First-principles data

CaCdZnNAs [P21/m] by PBEsol (remark: doubtful: the cell and its end members may not have kept one structure) → alloy formation enthalpy from the P21/m parent compounds Ca2ZnNAs and Cd2ZnNAs -69.96 meV/atom